r2SCAN gives ScTi2N (space group Cmmm) a reflectance at 450 nm of 42 %, a reflectance at 550 nm of 54 %, a reflectance at 633 nm of 58 % and a reflectance at 650 nm of 58 %.